DFT results

1. thorium nitride bromide in P4/nmm, no. 129: r2SCAN formation enthalpy -2.2 eV atom⁻¹
2. potassium plumbite in P-1, no. 2: r2SCAN+rVV10 formation enthalpy -1.4 eV atom⁻¹
3. La<sub>3</sub>AlO<sub>6</sub> in Cmc2<sub>1</sub>, no. 36: HSE06 formation enthalpy -3.5 eV atom⁻¹
4. GST124 in R3m, no. 160: vdW-DF-cx formation enthalpy -0.1 eV atom⁻¹; vs experiment: GeSb2Te4 (layered tetradymite-like, R-3m): formation enthalpy = -79.14 kJ/mol (298 K, silver-saturated, extrapolated from 455-505 K, EMF of galvanic cells)
5. Ti<sub>2</sub>CO in I4<sub>1</sub>/amd, no. 141: r2SCAN formation enthalpy -1.9 eV atom⁻¹
6. PtAu<sub>3</sub> in P4/mmm, no. 123: r2SCAN formation enthalpy 0.0 eV atom⁻¹
7. Mg<sub>2</sub>CdZnO<sub>4</sub> in Pmn2<sub>1</sub>, no. 31: r2SCAN formation enthalpy -2.1 eV atom⁻¹
8. Ti3W2O12 in Pbcn: r2SCAN formation enthalpy -2.7 eV atom⁻¹
9. Fe<sub>2</sub>CoB<sub>2</sub> in Cmmm, no. 65: r2SCAN formation enthalpy -0.2 eV atom⁻¹
10. AgInGeSe<sub>4</sub> in I-4, no. 82: HSE06 formation enthalpy -0.5 eV atom⁻¹
11. PbPtTe in P2<sub>1</sub>3, no. 198: r2SCAN+rVV10 formation enthalpy -0.4 eV atom⁻¹
12. Sn<sub>3</sub>Te<sub>4</sub> in R-3m, no. 166: vdW-DF3-opt2 formation enthalpy -0.2 eV atom⁻¹